HfTeO5 in C2/c, at 600 K; r2SCAN meta-GGA; median group velocity v_g of the heat carriers in the most thermally resistive direction: 2.2 km s⁻¹; median relaxation time of heat-carrying phonons along the lowest-κ direction: 3.4 ps